Calculated properties

harmonic transition-state theory on RPBE//rev-vdW-DF2 gives the reaction Ir(cyclo[CCH2CH2CHCHCH2CH2CH])(MeCp)* → Ir(MeCp)* + cyclo[CCH2CH2CHCHCH2CH2CH]* on Ir(100) (remark: an adsorbate's ring lies on the surface, and has nearly left its metal; a much lower path may exist; no saddle, and the path may rise further) a log10(k_f/s⁻¹) at 200 °C of 3.5, a log10(k_f/s⁻¹) at 300 °C of 5.3 and a log10(k_f/s⁻¹) at 400 °C of 6.6.

r2SCAN + one-dimensional multiphonon theory with HSE06 coupling predicts that the point defect Ru(Zn) in zinc oxide (total spin moment of 4 μB in the +2 charge state and 5 μB in the +1 charge state, with a metastable structure in the +2 charge state) (remark: one vibration describes it poorly; from an extrapolated curve; other routes probably dominate; such values missed their lab check badly, and real capture can be far faster) has a direct multiphonon electron capture cross-section at room temperature, charge state +2 of 2.4e-17 cm².

RPBE ΔSCF on r2SCAN+rVV10 geometries gives a Cl atom (bonded to 3 Rh of the surface; one of 2 alike) of reacted WOCl4 (split into Cl2OW (on Rh) and 2 × Cl (on Rh)) on bare Rh(111) slab (surface coverage 1.01 nm⁻²) (remark: not checked against measurements; other products may be lower) a Cl 2p3/2 binding energy shift relative to Cl bonded to W in gas-phase WOCl₄ (work function of the adsorbate-free surface added) of -2.28 eV.

r2SCAN+rVV10//rev-vdW-DF2 predicts that adsorbed ScBr on Sc–Si-terminated ScSi(010) (lattice constants ordered c < a < b) (remark: the same calculation in rev-vdW-DF2 missed its lab check) has a formation energy w.r.t. Sc(s) + HBr(g) + H₂(g) of -2.03 eV.

r2SCAN with half a core hole gives an O atom (neighbours Ga at 1.90 Å (which has 4 O), Zn at 1.99 Å (4 O), Zn at 2.00 Å (5 O), In at 2.19 Å (5 O)) in amorphous indium gallium zinc oxide with an atomic ratio of In:Ga:Zn = 1:2:1 (quenched structure 5 without defects, reorganized into a lower-energy form, spectrum broadened by 1 eV, energy scale aligned using the measured ZnO peak) (remark: not checked against measurements; a learned potential made the glass) an O K-edge absorption cross section at the 1st of 3 peaks of 1.32 Mb, an O K-edge XAS peak cross-section (peak 2 of 3) of 0.70 Mb and a peak absorption cross section σ_peak at the oxygen K edge (3rd peak out of 3) of 0.56 Mb.

r2SCAN+rVV10 gives EtOH adsorbed on TiN(111), with a full layer of F in the places of the next N (non-dissociative adsorption, θ = 1.08 nm⁻²) (remark: not checked against measurements; an idealized termination) an adsorption energy (negative if bound) of -0.29 eV.

r2SCAN+rVV10 gives ZrO₂ + 6.25 at.% Sc + 3.12 at.% Mo (cation basis), orthorhombic Pbca, antipolar (fully relaxed, single Zr₂₉Sc₂MoO₆₄ SQS) an effective coordination number of O of 3.4 and a d_mean(O), bond length of 2.136 Å.

RPBE//r2SCAN+rVV10 gives the reaction Cd* + 2 F* + NH3(g) → Cd vacancy + CdF2(NH3)(g) at a top Cd atom (originally bonded to 7 F) on (111) surface of CdF₂ (surface unit cell of 1.50 nm²) (remark: not checked against measurements) a total reaction energy per atom removed of 1.87 eV.

DD-PBE0 on HSE06 geometries gives Al on Si's site next to Ti on Hf's site in HfSiO4 [I41/amd] (charge 0, spin 1/2, about Cs symmetry, nucleus: Al with 4 O at 1.70 to 1.83 Å, part of the defect, 1.83 Å from the atom with the most spin) (remark: the isotropic part lacks core polarization) an isotropic component of the aluminum-27 hyperfine interaction of -21.1 MHz and a ²⁷Al dipolar hyperfine coupling b (A_∥ = a_iso + 2b) of 1.46 MHz.

r²SCAN predicts that cleavage on the (0001) plane of ZnS [P63mc] (wurtzite structure, cut between atomic planes 2.34 Å apart, with Zn outermost on one side and S on the other) (remark: on a k-mesh that may miss the band edges) has a theoretical band-gap energy at an unrelaxed cleavage opening of 0.15 Å of 2.63 eV, a theoretical band-gap energy at an unrelaxed cleavage opening of 0.3 Å of 2.37 eV, a theoretical band-gap energy at an unrelaxed cleavage opening of 0.45 Å of 2.03 eV, a theoretical band-gap energy at an unrelaxed cleavage opening of 0.6 Å of 1.66 eV, a theoretical band-gap energy at an unrelaxed cleavage opening of 0.64 Å of 1.56 eV and a theoretical band-gap energy at an unrelaxed cleavage opening of 0.8 Å of 1.17 eV.

GGA-PBEsol gives monoclinic (P21/c) HfO2 with Sc on 6.25% of the cation sites and P on 6.25% of the cation sites (stress-free, one quasi-random Hf28Sc2P2O64 cell) (remark: not checked against measurements) an average ion-clamped dielectric constant ε_∞ of 4.78.

HSE06 gives Zn on Al's site next to a vacancy of Al in wurtzite AlN [P63mc] (charge 0, spin 1, about Cs symmetry, nucleus: Al with 4 N at 1.85 to 1.90 Å, 4.66 Å from the atom with the most spin, mean of 2 alike) (remark: the ground state is unsure; may be spin-contaminated; the isotropic part lacks core polarization) an aluminum-27 A-tensor principal value closest to zero of 13.1 MHz, an intermediate-magnitude principal component of A(²⁷Al) of 14.8 MHz and a largest-magnitude principal value of the ²⁷Al hyperfine tensor of 16.0 MHz.

r²SCAN predicts that a Zn atom (bonded to 4 O; 2.62 Å from the defect) at an O vacancy holding two H (charge +2; as one H on metal and a hydroxyl; the missing O was bonded to 4 Zn; nearest metals Zn at 1.8 Å, Zn at 2.1 Å, Zn at 2.7 Å, Zn at 2.9 Å and Ga at 3.5 Å) in amorphous indium gallium zinc oxide with an atomic ratio of In:Ga:Zn = 1:3:6 (remark: not checked against measurements; a learned potential made the glass; without the cell's charged background, about 0.2 eV higher per unit of positive charge; with the core hole its sign may differ) has a Zn 1s binding energy shift without final-state effects, relative to the Zn average in the defect-free film of 0.25 eV and an initial-state Zn 1s core-level binding energy shift relative to the same atom in the defect-free structure of 0.55 eV.

r2SCAN + T-matrix and Boltzmann transport gives the point defect Ge(Zr) in monoclinic zirconia (1 × 10²⁰ neutral defects per cubic centimeter) (remark: this method missed its lab check; the host's anharmonic force constants fit less well than usual) a ⟨τ_ph-def⁻¹⟩ at 1.5 THz (IFC perturbation only) of 1.3 ns⁻¹, a ⟨τ_ph-def⁻¹⟩ at 2 THz (IFC perturbation only) of 5.1 ns⁻¹, a ⟨τ_ph-def⁻¹⟩ at 3 THz (IFC perturbation only) of 77 ns⁻¹, a ⟨τ_ph-def⁻¹⟩ at 4 THz (IFC perturbation only) of 88 ns⁻¹, a ⟨τ_ph-def⁻¹⟩ at 6 THz (IFC perturbation only) of 78 ns⁻¹ and a ⟨τ_ph-def⁻¹⟩ at 8 THz (IFC perturbation only) of 120 ns⁻¹.

LAK ΔSCF on r2SCAN geometries gives a Ga atom (neighbours O at 1.86, 1.89, 1.89 and 1.93 Å; H at 1.82 Å; nearest metal Zn at 2.87 Å; 1.82 Å from the defect) at an O vacancy with two H 3.6 and 3.9 Å away (charge +2; as one H on metal and a hydroxyl; the missing O was bonded to 1 In and 3 Zn; the metals nearest to the vacant site are Zn at 1.7 Å, Zn at 2.2 Å, Zn at 2.2 Å, In at 2.5 Å and Zn at 3.0 Å) in amorphous indium gallium zinc oxide with an atomic ratio of In:Ga:Zn = 2:1:3 (remark: not checked against measurements; a learned potential made the glass; without the cell's charged background, about 0.2 eV higher per unit of positive charge) a Ga 2p binding energy relative to the average for gallium in the defect-free film of -0.07 eV.

r2SCAN molecular dynamics predicts that one impact of a neutral 25 eV Ar atom on amorphous SiO₂ with fluorine, reconstructed (incident along the normal, aimed at a point 0.1 Å from the highest atom, which is F, on a line that passes 0.10 Å from F 0.8 Å above the top and 1.02 Å from Si 0.4 Å below the top, slab at 0 K, depths below the host's highest atom, negative above it) (remark: the slab is thin for this impact; one trajectory, not a mean; a learned potential made the glass) has an instantaneous penetration depth of the projectile at 1.2 fs of -4.06 Å, an instantaneous penetration depth of the projectile at 7.1 fs of -3.41 Å, an instantaneous penetration depth of the projectile at 13.1 fs of -2.77 Å, an instantaneous penetration depth of the projectile at 20 fs of -2.14 Å, an instantaneous penetration depth of the projectile at 41.5 fs of -1.51 Å and an instantaneous penetration depth of the projectile at 74.8 fs of -0.93 Å.